DFT results

Calculations on the reaction HfCpCl3 → C5H4Cl3Hf* + H* (by C-H scission; HfCpCl3 = trichloro(cyclopentadienyl)hafnium) at a full inhibitor layer of butanethiol (bound by BuSH → C4H9S* + ½ H2; 5.7 per nm²), less one molecule per cell, on clean Ru(0001) (1.57 nm² surface unit cell, gas-phase pressure of 10 Pa) with transition-state theory on r²SCAN+rVV10 (remark: not checked against measurements; an unconfirmed saddle; with estimated vibrations) yield an Ea(from adsorbed state, 250 °C) in the Arrhenius rate law of 0.97 eV, a log10 of the attempt frequency for reaction from the adsorbed state in s⁻¹ at 250 °C of 12.0, a log10 of the forward rate constant from the adsorbed state (s⁻¹) at 250 °C of 2.7, a log10 of the rate constant of the reverse reaction in s⁻¹ at 250 °C of 9.3 and a log10 of the reaction probability per surface collision at 250 °C of -10.5.
With optB88-vdW//rev-vdW-DF2, we obtain for a (101) slab of WSi₂ (tungsten disilicide) (I4/mmm) (outer planes as cut: W/Si/Si/W at depths of 0.0/1.0/2.0/3.0 Å, axes: 3.2 × 3.2 × 7.9 Å) (remark: not checked against measurements) a surface formation energy (at mid-range chemical potentials) of 3.85 J m-2.
With transition-state theory on r²SCAN+rVV10, we obtain for the reaction Hf(NEtMe)4 → C12H31HfN4* + H* (by C-H scission; Hf(NEtMe)4 = tetrakis(ethylmethylamido)hafnium) at a full inhibitor layer of butanethiol (bound by BuSH → C4H9S* + ½ H2; 6.1 per nm²) on clean Cu(111) (1.48 nm² surface unit cell, gas-phase pressure of 10 Pa) (remark: not checked against measurements; a surface atom is drawn up, over an unknown barrier; from a constrained structure, not a true saddle; with estimated vibrations) an Ea(from adsorbed state, 250 °C) in the Arrhenius rate law of 3.29 eV, a log10 of the attempt frequency for reaction from the adsorbed state in s⁻¹ at 250 °C of 12.4, a log10 of the forward rate constant from the adsorbed state (s⁻¹) at 250 °C of -19.2 and a log10 of the reaction probability per surface collision at 250 °C of -35.2.
With HSE06 on r²SCAN geometries, we obtain for a Ga atom (neighbours O at 1.81, 1.84, 1.86 and 1.89 Å; nearest metal Ga at 3.01 Å; 3.99 Å from the defect) at an O vacancy (charge +1; the missing O was bonded to 3 Ga; nearest metals Ga at 1.7 Å, Ga at 1.9 Å, Ga at 2.6 Å, Ga at 3.4 Å and Zn at 3.4 Å) in amorphous mixed oxide of indium, gallium and zinc in the atomic proportions 1:2:1 (remark: not checked against measurements; a learned potential made the glass; this method's Ga and In couplings were 30 to 70% too small in two measured radicals; the isotropic part lacks core polarization; this form is never the stable one in HSE06) an isotropic hyperfine coupling a_iso of gallium-69 of -14.5 MHz, a smallest-magnitude principal component of the ⁶⁹Ga HFC tensor of -13.8 MHz, a principal ⁶⁹Ga hyperfine coupling constant of intermediate magnitude of -14.5 MHz and a largest-magnitude ⁶⁹Ga A-tensor principal component of -15.0 MHz.
Calculations on the removal of one surface atom as SiF(g) on F-exchanged OH,H-co-terminated Si(100)-(2×1) (one OH and one H per dimer, every OH on the same side of the row) with 0.8 OH per nm² converted to F (cell area 1.18 nm²) with r²SCAN+rVV10 (remark: not checked against measurements; an upper bound) yield a lowest-energy removal cost among the sites examined, any ligands taken off the surface of 6.25 eV.
Calculations on an In atom (with a share of the trapped electrons; neighbours O at 2.10, 2.16, 2.25 and 2.26 Å; nearest metal Ga at 2.63 Å; 1.86 Å from the defect) at an O vacancy (charge 0; the missing O was bonded to 2 In and 1 Ga; nearest metals Ga at 1.7 Å, In at 1.9 Å, In at 2.7 Å, In at 3.5 Å and In at 3.6 Å) in InGaZnO₄ (amorphous) with r²SCAN ΔSCF (remark: not checked against measurements; a learned potential made the glass) yield an In 3d chemical shift in binding energy, referenced to the average of all In sites in the defect-free film of -0.62 eV.
With DFT-r2SCAN, we obtain for Ti_B in cubic boron arsenide (neutral charge state, 1 unpaired electron, off-site Ti, resembling a vacancy–interstitial pair) (remark: rough, as its electronic state depends on the k-points) a Ti displacement from the ideal lattice site of 1.94 Å.
Calculations on the reaction [C4H9O3P]H* + HfCl4 → [C4H9O3P]HfCl3* + HCl at a full inhibitor layer of butylphosphonic acid (bound by BuPO3H2 + OH* → PC4H10O3* + H2O; 5.4 per nm²), less one molecule per cell, on a-Al₂O₃ (7.2 OH/nm²) (1.11 nm² surface unit cell, gas-phase pressure of 10 Pa) with transition-state theory on HSE06-D3(BJ)//r²SCAN+rVV10 (remark: not checked against measurements; a chelated product may be lower; one patch of a glass that a learned potential made; the reference layer relaxed to a lower form; the slab has a lower form; with estimated vibrations) yield a log10 of the rate constant of the reverse reaction in s⁻¹ at 250 °C of 11.1.
Calculations on an O atom (bonded to 2 Ga and 1 Zn; 3.86 Å from the defect) at interstitial H (charge -1; as a hydroxyl; nearest metals Zn at 2.4 Å, Ga at 2.5 Å, Zn at 3.0 Å, In at 3.2 Å and Ga at 3.3 Å) in amorphous mixed oxide of indium, gallium and zinc in the atomic proportions 4:2:3 with DFT-r2SCAN (remark: such values missed their lab check; a learned potential made the glass; it may ionize in a larger cell; metals trap two of the electrons, and in HSE06 such forms are almost never as stable as charge +1; includes a lasting rearrangement of the glass) yield a ¹⁷O quadrupole coupling constant (C_Q) of 5.80 MHz and an EFG asymmetry parameter η of 0.54.
Calculations on a surface Mo atom (bonded to 10 Mo, and to N of the adsorbate; 0.1 Å above the adsorbate-free surface's top heavy atom) beside intact adsorbed aniline on bare Mo(110) (coverage 0.89 per nm²) with PBEsol ΔSCF on r²SCAN+rVV10 geometries (remark: its lab check passed, but had no case like this) yield a Mo 3d5/2 BE (vs. EF, one-point calibration to experiment) of 227.84 eV and a Mo 3d5/2 chemical shift referenced to the substrate's own Mo 3d5/2 line of -0.05 eV.
With r²SCAN+rVV10, we obtain for HfO₂ (polar orthorhombic, Pca2_1) co-doped with Al on 6.25% and Ti on 3.12% of cation sites, with charge-compensating vacancies on 1.56% of the O sublattice (cell and ions relaxed to zero stress, single Hf₂₉Al₂TiO₆₃ SQS cell) a mean atomic charge of Al from Bader analysis of 2.59 e, a mean atomic charge of Hf from Bader analysis of 2.73 e, a mean atomic charge of Ti from Bader analysis of 2.35 e and a mean atomic charge of O from Bader analysis of -1.38 e.
Calculations on one N2 molecule in amorphous phase of Al₂SiO₅ (at one cell's limiting aperture, a ring window of 3 Al, 3 Si and 6 O atoms, centered 1.95 Å from the closest atom of the undeformed glass, nearest contact N–O 2.25 Å) with r²SCAN+rVV10 (remark: not checked against measurements; a learned potential made the glass; bonds of the glass change; counted from a lower form of the glass; the top is approximate, as no saddle converged) yield a diffusion barrier (highest point on the lowest-barrier path through the glass, relative to the lowest-energy site) of 2.40 eV.
Calculations on the gas-phase reaction HN(CH3)2 + cyclo[NHSiH2NHSiH2] → CH3N(CH3)SiH2NHSiH2NH2 (second reactant: a molecular model of a silazane ring of two Si; surface modeled: silicon nitride) with ωB97M-V//ωB97X-D3(BJ) (remark: not checked against measurements; a structure keeps a stray imaginary mode) yield a ΔH_rxn at 298 K of -95.5 kJ/mol, a Gibbs free energy of reaction at 100 °C and 1 bar of -43.9 kJ/mol, a Gibbs free energy of reaction at 200 °C and 1 bar of -29.2 kJ/mol, a Gibbs free energy of reaction at 300 °C and 1 bar of -14.6 kJ/mol and a Gibbs free energy of reaction at 400 °C and 1 bar of -0.1 kJ/mol.
Calculations on the gas-phase electron-impact dissociative ionization AuCl(NH₃) + e⁻ → NH₃⁺ + AuCl + 2e⁻ with PBE0-D3(BJ)//ωB97X-D3(BJ) (remark: not checked against measurements) yield a minimum energy thermochemically required for the reaction at 0 K of 12.00 eV.
Calculations on a free-standing (001) film of 10 cation layers cut from rutile (P42/mnm) TiO2 (bare) with one-shot HSE06 on r²SCAN+rVV10 orbitals and geometries (remark: not checked against measurements) yield a surface formation energy (mean of both faces) of 1.31 J m-2.
With CCSD(T)//ωB97X-D3(BJ), we obtain for the gas-phase dissociative ionization e⁻ + IrHF2 → IrHF + F⁺ + 2 e⁻ (remark: not checked against measurements; a ground state's spin is unsure) a minimum energy thermochemically required for the reaction at 0 K of 22.09 eV.
Calculations on the HCl(a) → Cl(a) + H(a) dissociation step on the Al-terminated (001) facet of θ-CuAl₂ with rev-vdW-DF2 (remark: not checked against measurements) yield a reaction energy with each species adsorbed separately of -1.48 eV.
With transition-state theory on r²SCAN+rVV10 (no better than guessing on published processes), we obtain for the initial uptake of bis(ethylcyclopentadienyl)ruthenium after the inhibitor aniline (100 Pa; a layer with a one-molecule gap in each cell wherever it stays) on clean Mo(110) vs. methylated amorphous SiO₂ as a proxy for SiOCH, with Si-CH₃ and OH densities of 2.8 and 1.4 nm⁻² (10 Pa precursor partial pressure) (remark: this method missed its lab check on sticking probabilities; first steps on ideal surfaces, not a film's selectivity; one patch of a glass that a learned potential made; the slab may have a lower form; this approach missed its lab check on selectivity; uptake on SiOCH is rough) a lg of the substrate-to-substrate uptake rate ratio, Mo(110) divided by SiOCH, T = 250 °C of 18.6 and a lg of the substrate-to-substrate uptake rate ratio, Mo(110) divided by SiOCH, T = 350 °C of 15.6.
Calculations on Mg-doped wurtzite ZnO with Mg on 66.7% of cation sites ((0001) thin film under -1% biaxial strain, one quasirandom Mg₃₂Zn₁₆O₄₈ supercell, monodomain state) with DFT (LDA) (remark: not checked against measurements) yield a piezoelectric coefficient e33 of 1.49 C m⁻², a piezoelectric coefficient e31 of -0.72 C m⁻², a piezoelectric coefficient e15 of -0.51 C m⁻² and an e31,f piezoelectric coefficient of a substrate-clamped film of -1.56 C m⁻².
With r²SCAN-D4/SMD//B3LYP-D4, we obtain for the aqueous cleavage of the Si-N bond of Si(NHSiH3)2F-NHSiH3 (a cluster model of silicon nitride) by HF with HCl (3 further explicit waters, etchant at 1 mol/L, its parts already together, associative path) (remark: this method missed its lab check; the change with temperature is unreliable; ωB97M-V's Si-N barriers are far below those from measured etch rates) a log10 k (Eyring, per bond, k in s⁻¹, 80 °C, 1 M preassociated etchant) of 6.4.
Calculations on gaseous CHBr3⁻ (doublet, anion of: tribromomethane) with ωB97X-D3(BJ) yield a C partial atomic charge (Hirshfeld) of -0.15 e, a H partial atomic charge (Hirshfeld) of 0.04 e, a minimum Hirshfeld atomic charge q(Br) of -0.65 e, a highest q_Hirshfeld among the Br atoms of -0.12 e, a Hirshfeld spin population on the C atom of 0.53 and a Hirshfeld spin population on the H atom of 0.02.
Calculations on the electron-attachment-induced cleavage of vapor-phase C₆F₁₄ into neutral CF₃CF₂CF₂CF₂CF₂CF₂ and the atomic fluorine anion (parent molecule: perfluorohexane) with PBE0-D3(BJ)//ωB97X-D3(BJ) (remark: not checked against measurements) yield a minimum energy thermochemically required for the reaction at 0 K of 1.88 eV.
Calculations on gaseous AlH2(SMe) (name: dihydrido(methanethiolato)aluminium) with r²SCAN-D4//ωB97X-D3(BJ) (remark: not checked against measurements) yield a vertical ionization energy of 9.37 eV, an IE_ad of 8.94 eV, an AEA of 0.55 eV and a vertical electron detachment energy of the anion of 1.32 eV.
Calculations on the reaction Si-O + NH3 → Si-NH2 + H-O of one molecule with one Si-O bond in bridged organosilica glass (SiCOH) with 25% CH₂ and 75% O bridges (simulated as Si₃₂C₁₆O₄₈H₃₂) (one bond chosen as representative, 1.64 Å long, coordination 2 O + 2 C at the attacked Si and 2 Si at the leaving O, angle at that O 131°) with rev-vdW-DF2 on r²SCAN+rVV10 geometries (remark: the same calculation in r2SCAN+rVV10 missed its lab check on reaction energies; the glass is a bond-switching model; other bonds change too) yield an overall reaction energy from the free gas molecule and guest-free glass to the product (negative if downhill) of 1.36 eV.
With binary-encounter-Bethe (BEB) theory on Hartree-Fock orbitals with an ωB97M-V threshold, we obtain for gaseous RuOI (name: iodooxoruthenium) (remark: not checked against measurements; its ionization threshold is unsure; Hartree-Fock's electronic state may differ from DFT's; a ground state's spin is unsure) a total EI cross section (70 eV) of 11.0 Å², a total EI cross section (100 eV) of 10.5 Å², a total EI cross section (200 eV) of 8.27 Å², a total EI cross section (500 eV) of 4.88 Å² and a total EI cross section (1000 eV) of 2.97 Å².
Calculations on the Y-O bond-breaking reaction in wet etching of Y silicate by aqueous HCl (cluster model Y(OH)₂(H₂O)-OSi(OH)₃) (3 additional explicit water molecules, 1 M preassociated etchant, incoming ligand binds to the metal first) with LC-ωPBE-D3(BJ)/SMD//B3LYP-D4 (remark: this method missed its lab check; includes the metal's uptake of water; the metal may hold too few waters; forms with a further bridge, which can be much lower, were left out) yield a G(reactant complex) − G(separated reactants) at 25 °C of -103.7 kJ/mol, a first transition-state free energy referenced to the reactants at infinite separation (yttrium–chlorine bond formation, 25 °C) of -89.4 kJ/mol, a relative Gibbs energy ΔG of the intermediate (bond uncleaved, incoming non-water group bound to the metal, 25 °C, separated reactants as zero) of -104.4 kJ/mol, a Gibbs free energy of TS2 (Y–O bond cleavage) relative to the separated reactants at 25 °C of -68.5 kJ/mol and a ΔG(separated reactants → product complex) at 25 °C of -77.0 kJ/mol.
With PBE0-D3(BJ)/SMD//B3LYP-D4 with no outer waters, we obtain for the aqueous equilibrium [Cu(H2O)6]²⁺ + C2H4O7P2⁴⁻ ⇌ [Cu(C2H5O7P2)(OH)(H2O)2]²⁻ + 3 H2O (ligand, in any protonation state: 1-hydroxyethane-1,1-diphosphonate) (remark: the same calculation in ωB97M-V/SMD missed its lab check; the method's mean absolute error on like measurements is 8.8 log units) a common logarithm of the equilibrium binding constant at 25 °C of 36.5.
Calculations on the gas-phase dissociative electron attachment e⁻ + TiCl2(OtBu) → TiCl2 + OtBu⁻ with PBE0-D3(BJ)//ωB97X-D3(BJ) (remark: not checked against measurements) yield a minimum energy thermochemically required for the reaction at 0 K of 2.91 eV.
Calculations on a Ga atom (bonded to 4 O; 3.38 Å from the defect) at an O vacancy holding one H (charge -1; as H on metal; the missing O was bonded to 2 Ga and 1 Zn; nearest metals Ga at 1.8 Å, Zn at 1.9 Å, Ga at 2.7 Å, Ga at 3.1 Å and Ga at 3.4 Å) in amorphous mixed oxide of indium, gallium and zinc in the atomic proportions 1:1:4 with HSE06 on r²SCAN geometries (remark: such values missed their lab check; a learned potential made the glass; it may ionize in a larger cell; metals trap two of the electrons, and in HSE06 such forms are almost never as stable as charge +1) yield a ⁷¹Ga quadrupolar coupling constant C_Q of 32.0 MHz.
Calculations on a substitutional nitrogen impurity (N_O) in amorphous In-Ga-Zn-O of composition In:Ga:Zn = 2:1:3 (in place of an O atom that was bonded to four In atoms at 2.19, 2.22, 2.23 and 2.25 Å) with HSE06 (relaxed in HSE06) (remark: a learned potential made the glass; not checked against measurements, and a related check on crystals missed; one site in one model) yield a charge-state transition level (+1/−1) referenced to the VBM of 1.67 eV.
Calculations on Ga migration by the vacancy mechanism in C (Fd-3m) (path: the lowest for long-range travel, on C's site, paired with a vacancy of C, charge -2) with DFT-r2SCAN (remark: depends on the cell's size; this method missed its lab check) yield a lowest eigenvalue of the saddle-point elastic dipole tensor relative to the orientation-averaged ground state (positive for lattice expansion) of -19.8 eV, a second-largest eigenvalue of the migration dipole tensor P_sad − ⟨Pgs⟩, ground state averaged over its orientations, positive sign for dilation of 17.0 eV and a largest principal value of the saddle-point elastic dipole tensor relative to the orientationally averaged ground-state dipole tensor (positive for lattice expansion) of 48.0 eV.
With r²SCAN+rVV10, we obtain for a gain peak (mostly the C-O stretch of CO bonded to Mo; the 4th highest in wavenumber of 4 such) in the infrared difference spectrum (after less before, reacting groups only, field normal to the surface, 20 cm-1 line width) of the step Mo(CO)6 → Mo(CO)5* + CO on alpha-cristobalite SiO₂ (101) surface carrying 4.9 × 10¹⁴ single silanols/cm² (simulation cell of 1.6 nm²) (remark: not checked against measurements; the product may have lower forms) an infrared intensity per cell of a single line as high as the gain peak of 86 km/mol.